Simulation summary

r²SCAN+rVV10 run on RbCaNdCl6 in P-31c finished: nearest neighbours (Ca–Cl) = 2.73 Å, nearest neighbours (Nd–Cl) = 2.74 Å, nearest neighbours (Rb–Cl) = 3.25 Å
r²SCAN+rVV10 run on CuTiPSe5 in P-1 finished: nearest neighbours (P–Se) = 2.12 Å, nearest neighbours (Cu–Se) = 2.36 Å, nearest neighbours (Ti–Se) = 2.48 Å
r2SCAN meta-GGA run on cubic Mn6Ni16P7 in Fm-3m, cubic finished: nearest neighbours (Ni–P) = 2.21 Å, nearest neighbours (Mn–Ni) = 2.56 Å
r²SCAN+rVV10 run on monoclinic Na2Ga2Te3 in C2/m, monoclinic finished: nearest neighbours (Ga–Ga) = 2.41 Å, nearest neighbours (Ga–Te) = 2.66 Å, nearest neighbours (Na–Te) = 3.22 Å
r2SCAN meta-GGA run on triclinic La5Co3 in P-1, triclinic finished: nearest neighbours (Co–Co) = 2.27 Å, nearest neighbours (La–Co) = 2.39 Å
r²SCAN+rVV10 run on C14H10O2N2Cl2 in P-1 finished: nearest neighbours (H–O) = 1.00 Å, nearest neighbours (C–H) = 1.08 Å, nearest neighbours (C–N) = 1.30 Å, nearest neighbours (C–O) = 1.34 Å, nearest neighbours (C–C) = 1.38 Å, nearest neighbours (C–Cl) = 1.74 Å
r2SCAN meta-GGA run on orthorhombic TaWMo4 in Cmmm, orthorhombic finished: nearest neighbours (Mo–Mo) = 2.73 Å, nearest neighbours (Ta–Mo) = 2.76 Å, nearest neighbours (W–Mo) = 2.76 Å
r2SCAN meta-GGA run on cubic Ni5MnSe8 in F-43m, cubic finished: nearest neighbours (Ni–Se) = 2.34 Å, nearest neighbours (Mn–Se) = 2.40 Å